When LaCuGa [P-62m] is calculated with DFT-r2SCAN, the E_f is -0.45 eV/atom.

When ZrSn3S8 [P3m1] is calculated with DFT (LDA) (remark: doubtful: it includes the strain energy of another functional's geometry), the E_f is -0.79 eV/atom.

When Fe4Pd2Pt3 [Fmm2] is calculated with r2SCAN+rVV10 (remark: doubtful: it includes the strain energy of another functional's geometry), the E_f is -0.19 eV/atom.

We ran r2SCAN+SOC on SrCa3Ir2Au2In8 [Cm] (remark: doubtful: it includes the strain energy of another functional's geometry) and found that its E_f is -0.60 eV/atom.

When FeNi5Pt8In2 [Fmmm] is calculated with DFT-r2SCAN, the E_f is -0.28 eV/atom.

When AgGaOS [P21/c] is calculated with MACE-MPA-0 (machine-learned potential), the E_f is -0.95 eV/atom.

We ran DFT (LDA) on Ga3AlAs4 [Amm2] (remark: doubtful: it includes the strain energy of another functional's geometry) and found that its E_f is -0.35 eV/atom.

When V2IrC [P63/mmc] is calculated with DFT-HSE06 (remark: doubtful: it includes the strain energy of another functional's geometry), the E_f is -0.68 eV/atom.

When ZnCd3Ge2Pb2As8 [C2] is calculated with DFT-r2SCAN, the E_f is -0.10 eV/atom.

When TiWGe4 [F222] is calculated with MACE-MPA-0 (machine-learned potential), the E_f is -0.19 eV/atom.

When SrAg2Zn [R-3m] is calculated with r2SCAN-L (remark: doubtful: it includes the strain energy of another functional's geometry), the E_f is -0.21 eV/atom.

We ran DFT-r2SCAN on Ba2SrAu3O6 [C2/m] and found that its E_f is -1.49 eV/atom.

We ran DFT-PBEsol on MgTa2Se3S [Pmn21] and found that its E_f is -1.02 eV/atom.

When Zr6FeAs2 [P-62m] is calculated with r2SCAN+rVV10, the E_f is -0.73 eV/atom.

When FePtNi5 [R3m] is calculated with MACE-MPA-0 (machine-learned potential), the E_f is 0.02 eV/atom.

We ran DFT-r2SCAN on Hf2Co6B [Fm-3m] and found that its E_f is -0.32 eV/atom.

We ran DFT-r2SCAN on Mn4Co5Ni [P4/mmm] and found that its E_f is -0.10 eV/atom.

We ran DFT (LDA) on SiSn [Pmna] (remark: doubtful: it includes the strain energy of another functional's geometry) and found that its E_f is 0.13 eV/atom.

We ran DFT-PBEsol on MgYPd2 [P4/mmm] and found that its E_f is -0.77 eV/atom.

When Ge2Si2C [Cm] is calculated with r2SCAN+rVV10, the E_f is 0.26 eV/atom.

When SrPt2GaGe [P4/nmm] is calculated with PET-OMat-S (machine-learned potential), the E_f is -0.82 eV/atom.

When V3W5 [Im-3m] is calculated with DFT-r2SCAN, the E_f is -0.09 eV/atom.

When At2Br [C2] is calculated with HSE06+D3(BJ) (remark: doubtful: it includes the strain energy of another functional's geometry), the E_f is -0.45 eV/atom.

We ran WC on PtSe [P42/m] (remark: doubtful: it includes the strain energy of another functional's geometry) and found that its E_f is -0.10 eV/atom.

We ran DFT-r2SCAN on Ni5Cu4 [I4/mmm] (remark: doubtful: it includes the strain energy of another functional's geometry) and found that its E_f is 0.06 eV/atom.

When TiPd [P4/mmm] is calculated with DFT-r2SCAN, the E_f is -0.53 eV/atom.

When NiCuS4 [C2/c] is calculated with DFT-r2SCAN (remark: doubtful: it includes the strain energy of another functional's geometry), the E_f is -0.20 eV/atom.

We ran DFT-PBEsol on MoWSi3C5 [Cm] and found that its E_f is 0.34 eV/atom.

When CaPd4P2 [P42/mnm] is calculated with r2SCAN+D3(BJ), the E_f is -0.81 eV/atom.

When Sc3HfTiN4 [C2/m] is calculated with DFT-HSE06, the E_f is -1.76 eV/atom.

When Li5NBr2 [Immm] is calculated with MS1 (remark: doubtful: it includes the strain energy of another functional's geometry), the E_f is -1.08 eV/atom.

We ran r2SCAN+SOC on Nb2PdSi2 [P4/mbm] (remark: doubtful: it includes the strain energy of another functional's geometry) and found that its E_f is -0.62 eV/atom.